Simulation summary

Hg substituting for Mg in Mg3ZnTe4 (P-43m) (1 in 12) was studied in HSE06@PBE, where its theoretical maximum gap around the Fermi energy equals 2.378 eV and its theoretical HOMO-LUMO gap equals 2.378 eV.
The (110) surface of YHg (No. 221) (7.8 Å film) was studied in GGA-PBEsol (remark: doubtful), where its density of states within about 0.2 eV of the Fermi energy equals 1.054 states/eV per atom.
Within PBE+D3(BJ), a nanosheet of SnSSe (No. 11) (2 layers) is found to have a cleavage energy of 0.35 J/m^2.
ordered WS$_{0.5}$Se$_{1.5}$ (No. 12) was studied in r2SCAN+D3(BJ), where its atomic volume equals 19.9 Å3/atom.